{"compound": "La3FeO6", "space_group": "R3", "method": "GGA-PBEsol", "computed largest energy gap near the Fermi level [eV]": 0.946, "computed electronic gap between occupied and empty levels [eV]": 0.946}
{"compound": "ordered In0.5Ga0.5Se", "space_group": "P-3m1", "method": "r2SCAN+D3(BJ)", "computed largest energy gap near the Fermi level [eV]": 0.996, "computed electronic gap between occupied and empty levels [eV]": 0.996}
{"compound": "Al2CTe", "space_group": "R3m", "method": "HSE", "computed largest energy gap near the Fermi level [eV]": 0.445, "computed electronic gap between occupied and empty levels [eV]": 0.445}
{"compound": "Sc2O3", "space_group": "C2/m", "system": "F substituting for O (4-fold site), 1 in 18", "experimental value": "undoped Sc2O3 (Ia-3): band gap = 5.9 eV (single crystal)", "method": "r²SCAN", "computed largest energy gap near the Fermi level [eV]": 4.180, "computed electronic gap between occupied and empty levels [eV]": 0.000}